DFT results

compound  space group  case  method  result  measured
orthorhombic Nb$_2$TaC$_3$  Immm  -1.2% biaxial strain in the (100) plane  GGA-PBE  lattice parameter along the a axis 3.194 Å; unit-cell parameter b 4.427 Å; c lattice constant 9.396 Å; D$_{calc}$ 10.07 g/cm³; mean NN distance 2.214 Å; shortest Nb–X distance (X in the first shell) 2.214 Å  -
Ru5Cu2Al7  P4/mmm  +2.4% biaxial strain in the (001) plane  r²SCAN  lattice parameter along the a axis 3.094 Å; c lattice constant 19.88 Å; D$_{calc}$ 7.167 g/cm³; mean NN distance 2.583 Å; shortest Ru–X distance (X in the first shell) 2.534 Å; longest Ru bond length in the first coordination shell 3.094 Å  -
tetragonal SnGeC$_{14}$  P$\bar{4}$m2  -0.5% biaxial strain in the (001) plane  GGA-PBE  lattice parameter along the a axis 5.549 Å; c lattice constant 3.957 Å; D$_{calc}$ 4.899 g/cm³; mean NN distance 1.669 Å; shortest Sn–X distance (X in the first shell) 1.943 Å; longest Sn bond length in the first coordination shell 1.943 Å  -
tetragonal MgSnO$_2$  P4mm  at 4 GPa  rev-vdW-DF2  lattice parameter along the a axis 3.854 Å; c lattice constant 15.85 Å; D$_{calc}$ 4.936 g/cm³; mean NN distance 2.071 Å  -
BPO4  P1  -3% biaxial strain in the (001) plane  GGA-PBEsol  lattice parameter along the a axis 4.326 Å; unit-cell parameter b 4.388 Å; c lattice constant 10.29 Å; D$_{calc}$ 3.067 g/cm³; mean NN distance 1.458 Å; shortest O–X distance (X in the first shell) 1.337 Å  unstrained BPO4 (high-cristobalite type, I-4): density 2.76 g/cm³ (flotation)
orthorhombic AlB$_3$N$_4$  Imm2  at 4 GPa  PBE+D3(BJ)  lattice parameter along the a axis 2.625 Å; unit-cell parameter b 12.16 Å; c lattice constant 4.690 Å; D$_{calc}$ 2.561 g/cm³; mean NN distance 1.493 Å; shortest Al–X distance (X in the first shell) 1.656 Å  -
Zr2Mo3C3Sn2  P3m1  at 12 GPa  GGA-PBE  lattice parameter along the a axis 3.263 Å; c lattice constant 18.11 Å; D$_{calc}$ 7.397 g/cm³; mean NN distance 2.241 Å; shortest Zr–X distance (X in the first shell) 2.771 Å; longest Zr bond length in the first coordination shell 3.263 Å  -
rhombohedral Ta$_2$LiNaS$_6$  R32  at 5 GPa  GGA-PBEsol  lattice parameter along the a axis 6.417 Å; c lattice constant 15.74 Å; D$_{calc}$ 5.183 g/cm³; mean NN distance 2.387 Å; shortest Ta–X distance (X in the first shell) 2.364 Å; longest Ta bond length in the first coordination shell 2.410 Å  -
BaAg2Ga  R-3m  +1% biaxial strain in the (0001) plane  GGA-PBEsol  lattice parameter along the a axis 4.613 Å; c lattice constant 16.94 Å; D$_{calc}$ 6.745 g/cm³; mean NN distance 2.854 Å; shortest Ag–X distance (X in the first shell) 2.706 Å; longest Ag bond length in the first coordination shell 2.829 Å  -
TiHfCN  I-4m2  -  r²SCAN  lattice parameter along the a axis 4.447 Å; c lattice constant 8.921 Å; D$_{calc}$ 9.503 g/cm³; mean NN distance 2.204 Å  -
tetragonal TaAlBa$_2$O$_6$  P4/mmm  +1% biaxial strain in the (001) plane  GGA-PBEsol  lattice parameter along the a axis 4.042 Å; c lattice constant 7.945 Å; D$_{calc}$ 7.403 g/cm³; mean NN distance 2.140 Å; shortest Al–X distance (X in the first shell) 2.006 Å; longest Al bond length in the first coordination shell 2.021 Å  -
orthorhombic Ru$_2$WTa  Pmmm  at 10 GPa  GGA-PBEsol  lattice parameter along the a axis 2.854 Å; unit-cell parameter b 3.600 Å; c lattice constant 5.674 Å; D$_{calc}$ 16.15 g/cm³; mean NN distance 2.693 Å; shortest Ta–X distance (X in the first shell) 2.713 Å  -